First-principles data

In4Te3N (Pm-3m) by DFT-r2SCAN → volume per atom 26.6 Å^3/atom
Co4GaAlSn2 (Pmmm) by DFT-HSE06 (remark: doubtful) → E_form -0.06 eV atom⁻¹
orthorhombic Au3Cu5 (Cmmm), -2.4% (001) biaxial strain by MACE-MPA-0 (machine-learned potential) (remark: without LO-TO splitting) → ω_max(Γ) 209 cm-1
monoclinic B4N2AsP (Pm), under 3 GPa pressure by DFT-r2SCAN → unit-cell parameter a 4.795 Å, unit cell dimension b 2.916 Å, lattice parameter c 5.128 Å, crystallographic density D_x 4.103 g/cm3, mean NN distance 1.687 Å, shortest As nearest-neighbour distance 1.938 Å
tetragonal tantalum diantimonide (TaSb2) (P4/nmm), lattice fixed to that of HfSb2 by DFT (LDA) → mean density of states in a window of roughly ±0.2 eV centred on E_F 0.561 states/eV per atom
rhombohedral WNi4 (R-3m) by PET-OMat-S (machine-learned potential) → B_0 206 GPa
tetragonal Zr2MoPd (P4/mmm) by DFT-PBEsol → θ_D from elastic constants 305.1 K
rhombohedral Hg5Se4Te (R3m), lattice fixed to that of Cd5Se4Te by PET-OMat-S (machine-learned potential) → min. optical phonon freq. at Γ (imag. as negative) 16.37 cm-1
trigonal Sn7Ge3PbSi (P3m1), under 4.5 GPa pressure by DFT-HSE06 → calculated band gap E_g 0.00 eV
tetragonal MgCdZn2S4 (P-42m), +2% (001) biaxial strain by DFT-r2SCAN → min. optical phonon freq. at Γ (imag. as negative) 72.36 cm-1
trigonal Hf2TaW2N5 (P3m1) by DFT-r2SCAN → ρ_ab (phonon-limited, 300 K) 35.59 μΩ cm, 300 K lattice-scattering resistivity along c 318.1 μΩ cm, λ_e-ph 0.354, conduction-electron mean free path at 300 K 5.383 nm
monoclinic K3Al2GaSb3H3 (Cm) by r2SCAN+D4 (remark: doubtful: it includes the strain energy of another functional's geometry) → E_form -0.42 eV atom⁻¹